compound  case  functional  remark  result
amorphous phase of InGaZnO4 (3 K/ps quench)  In atom (bonded to 6 O; 3.81 Å from the defect) at an O vacancy holding two H (charge 0; as two H on metals; the missing O was bonded to 1 In, 1 Ga and 2 Zn; nearest metals Ga at 1.9 Å, Zn at 2.2 Å, In at 2.4 Å, Zn at 2.5 Å and Ga at 3.5 Å)  LAK on r2SCAN geometries  such values missed their lab check, which had only other elements; a learned potential made the glass  quadrupole coupling C_Q of ¹¹⁵In -144 MHz
amorphous InGaZnO_x (In/Ga/Zn molar ratio 4/1/1)  In atom (bonded to 5 O; 2.56 Å from the defect) at interstitial H (charge -1; as H on metal; nearest metals In at 1.9 Å, In at 2.2 Å, In at 2.5 Å, In at 2.6 Å and Zn at 3.2 Å)  HSE06 on r2SCAN geometries  such values missed their lab check, which had only other elements; a learned potential made the glass; usually not the lowest form at this charge; includes a lasting rearrangement of the glass; the sign means little, as η is near 1  quadrupole coupling C_Q of ¹¹⁵In -278 MHz
amorphous InGaZnO_x (In/Ga/Zn molar ratio 4/2/3)  In atom (bonded to 6 O at 2.10 to 2.29 Å), pristine, quenched model 1  LAK on r2SCAN geometries  such values missed their lab check, which had only other elements; a learned potential made the glass  quadrupole coupling C_Q of ¹¹⁵In -104 MHz
amorphous InGaZnO_x (In/Ga/Zn molar ratio 5/1/6)  In atom (bonded to 5 O; 3.98 Å from the defect) (the higher in coupling of 2 such) at an O vacancy holding two H (charge 0; as two H on metals; the missing O was bonded to 3 In; nearest metals In at 2.0 Å, In at 2.4 Å, In at 2.5 Å, In at 2.6 Å and In at 3.1 Å)  r2SCAN  such values missed their lab check, which had only other elements; a learned potential made the glass; includes a lasting rearrangement of the glass  quadrupole coupling C_Q of ¹¹⁵In 130 MHz; field-gradient asymmetry η 0.28
amorphous InGaZnO_x (In/Ga/Zn molar ratio 3/1/1)  In atom (bonded to 5 O at 2.10 to 2.20 Å), pristine, quenched model 2  HSE06 on r2SCAN geometries  such values missed their lab check, which had only other elements; a learned potential made the glass  quadrupole coupling C_Q of ¹¹⁵In -225 MHz
amorphous InGaZnO_x (In/Ga/Zn molar ratio 3/1/2)  In atom (bonded to 4 O; to 5 O without the defect; 3.44 Å from the defect) at interstitial H (charge +1; as a hydroxyl; nearest metals Zn at 2.2 Å, Ga at 2.5 Å, Ga at 2.8 Å, Zn at 2.8 Å and In at 3.0 Å)  r2SCAN  such values missed their lab check, which had only other elements; a learned potential made the glass  quadrupole coupling C_Q of ¹¹⁵In 106 MHz; field-gradient asymmetry η 0.10
non-crystalline In2O3  In atom (bonded to 6 O; to 5 O without the defect; 2.52 Å from the defect) at interstitial H (charge +1; as a hydroxyl; nearest metals In at 2.5 Å, In at 2.6 Å, In at 2.7 Å, In at 2.8 Å and In at 3.0 Å)  HSE06 on r2SCAN geometries  such values missed their lab check, which had only other elements; a learned potential made the glass  quadrupole coupling C_Q of ¹¹⁵In 316 MHz
amorphous In-Ga oxide (In:Ga = 3:1)  In atom (bonded to 5 O; 3.73 Å from the defect) at an O vacancy holding one H (charge +1; as H on metal; the missing O was bonded to 3 In and 1 Ga; nearest metals In at 2.0 Å, In at 2.2 Å, In at 2.3 Å, Ga at 2.9 Å and In at 3.7 Å)  HSE06 on r2SCAN geometries  such values missed their lab check, which had only other elements; a learned potential made the glass  quadrupole coupling C_Q of ¹¹⁵In 340 MHz
amorphous In-Ga-Zn oxide (In:Ga:Zn = 10:1:1)  In atom (bonded to 6 O at 2.12 to 2.38 Å), defect-free, quenched sample 2  HSE06 on r2SCAN geometries  such values missed their lab check, which had only other elements; a learned potential made the glass  quadrupole coupling C_Q of ¹¹⁵In -140 MHz
amorphous In-Zn oxide (In:Zn = 1:2)  In atom (bonded to 5 O; 3.93 Å from the defect) at an O vacancy holding one H (charge +1; as H on metal; the missing O was bonded to 1 In and 3 Zn; nearest metals Zn at 1.6 Å, Zn at 2.3 Å, In at 2.3 Å, Zn at 2.9 Å and Zn at 3.6 Å)  LAK on r2SCAN geometries  such values missed their lab check, which had only other elements; a learned potential made the glass; includes a lasting rearrangement of the glass  quadrupole coupling C_Q of ¹¹⁵In -150 MHz
amorphous In-Ga-Zn oxide (In:Ga:Zn = 2:1:1)  In atom (bonded to 6 O; to 5 O without the defect; 3.64 Å from the defect) at interstitial H (charge -1; as H on metal; nearest metals Ga at 1.6 Å, Zn at 2.4 Å, In at 2.7 Å, In at 3.3 Å and In at 3.3 Å)  r2SCAN  such values missed their lab check, which had only other elements; a learned potential made the glass; usually not the lowest form at this charge; the sign means little, as η is near 1  quadrupole coupling C_Q of ¹¹⁵In 204 MHz; field-gradient asymmetry η 0.91
amorphous In-Zn oxide (In:Zn = 1:3)  In atom (bonded to 5 O at 2.04 to 2.46 Å), defect-free, quenched sample 2  r2SCAN with semicore states  such values missed their lab check, which had only other elements; a learned potential made the glass  quadrupole coupling C_Q of ¹¹⁵In -228 MHz